Formula; Case; Functional; Remark; Result
phosphorus on the indium site near the Al2O3/InP(001) interface (In-terminated InP); InP side of interface 1 (upper cation-terminated (001) face, against Al2O3), 0.9 Å deep, coordinated by 2 O + 2 P; HISS; "one site in one model; includes a wider rearrangement of the stack; not converged with the cell's size; the same calculation in HSE06 missed its lab check"; effective correlation energy U (negative for negative-U behavior), charge state -1 0.05 eV
vacancy on the C site near the SiO2-on-4H-SiC(11-20) interface; on the 4H-SiC side, 0.7 Å from interface 1, site with 4 Si nearest neighbors; HISS; "one site in one model; the defect moves or rebonds away from this site; includes a wider rearrangement of the stack; the same calculation in HSE06 missed its lab check"; "effective correlation energy U (negative for negative-U behavior), charge state 0 1.36 eV; effective correlation energy U (negative for negative-U behavior), charge state -1 0.16 eV"
N on O's site near the interface of SiO2 on the polar faces of Al0.25Ga0.75N; 1.2 Å into the amorphous SiO2 from interface 2, the N face, (000-1), of Al0.25Ga0.75N against SiO2, at a site bonded to 2 Si; TASK; "one site in one model; includes a wider rearrangement of the stack; not converged with the cell's size; the same calculation in HSE06 missed its lab check"; "effective correlation energy U (negative for negative-U behavior), charge state +2 1.02 eV; effective correlation energy U (negative for negative-U behavior), charge state +1 2.00 eV; effective correlation energy U (negative for negative-U behavior), charge state 0 -0.81 eV"
vacant O site near the boundary between HfO2 and GaAs(110); 0.8 Å into the amorphous HfO2 from interface 1, the upper (110) face of GaAs against HfO2, at a site bonded to 1 Ga + 2 Hf; r²SCAN; "one site in one model; not converged with the cell's size; the same calculation in HSE06 missed its lab check"; "effective correlation energy U (negative for negative-U behavior), charge state 0 1.31 eV; effective correlation energy U (negative for negative-U behavior), charge state -1 0.01 eV"
N vacancy close to the Si3N4/Al0.25Ga0.75N interface for the two polar orientations of Al0.25Ga0.75N; at 1.4 Å into Al0.25Ga0.75N off interface 1, the Al0.25Ga0.75N (0001) metal-polar face bordering Si3N4, with bonds to 4 Ga; r²SCAN; "one site in one model; the same calculation in HSE06 missed its lab check"; "effective correlation energy U (negative for negative-U behavior), charge state +2 -0.10 eV; effective correlation energy U (negative for negative-U behavior), charge state +1 2.57 eV; effective correlation energy U (negative for negative-U behavior), charge state 0 0.30 eV"
N-on-O substitution close to the Al2SiO5/GaN(0001) heterointerface; in a-Al2SiO5, 0.8 Å from interface 1 with the Ga face (0001) of GaN, bonded to 2 Al and 1 Ga; r²SCAN; "one site in one model; not converged with the cell's size; the same calculation in HSE06 missed its lab check"; "effective correlation energy U (negative for negative-U behavior), charge state +1 -0.93 eV; effective correlation energy U (negative for negative-U behavior), charge state 0 1.47 eV"
oxygen on the arsenic site near the Al2O3/In0.5Ga0.5As(001) interface (As-terminated In0.5Ga0.5As); 9.4 Å into the In0.5Ga0.5As from interface 2, the lower As-terminated (001) face of In0.5Ga0.5As against Al2O3, at a site bonded to 2 Ga + 2 In; r²SCAN; "one site in one model; the same calculation in HSE06 missed its lab check"; effective correlation energy U (negative for negative-U behavior), charge state 0 -0.23 eV
interstitial carbon near the 4H-SiC(0001)/Al2O3 interface; depth 5.4 Å into 4H-SiC measured from interface 2, the (000-1) C face of 4H-SiC facing Al2O3, 1 C and 2 Si bonding partners at charge +2, 4 Si at charge -2; r²SCAN; "one site in one model; its depth differs with its charge; the same calculation in HSE06 missed its lab check"; "effective correlation energy U (negative for negative-U behavior), charge state +1 0.70 eV; effective correlation energy U (negative for negative-U behavior), charge state 0 1.05 eV"